{"compound": "InGaZnO4", "space_group": "P2/m", "system": "Os on Ga's site, with its cations ordered, net spin 1 μB at charge +2 and 0 μB at charge +1", "method": "HISS", "remark": "the spin is unsure; such values missed their lab check", "emission width at 0 K (hole capture at charge +1) [eV]": 0.51}
{"compound": "monoclinic HfO2", "system": "hafnium interstitial (Hf_{i}), net magnetization 0 μB (q = +4), 1 μB (q = +3)", "method": "DD-r2SCAN", "remark": "an unsure charge correction; the host also self-traps holes; such values missed their lab check", "emission width at 0 K (hole capture at charge +3) [eV]": 0.50}
{"compound": "wurtzite GaN", "space_group": "P63mc, #186", "system": "sodium substituting for gallium (Na_{Ga}), net magnetization 2 μB (q = 0), 1 μB (q = -1)", "method": "r²SCAN", "remark": "such values missed their lab check", "emission width at 0 K (electron capture at charge 0) [eV]": 0.30}
{"compound": "beta-Si3N4", "system": "zirconium substituting for silicon (Zr_{Si}), net magnetization 0 μB (q = 0), 1 μB (q = -1)", "method": "HSE", "remark": "such values missed their lab check", "emission width at 0 K (hole capture at charge -1) [eV]": 0.56}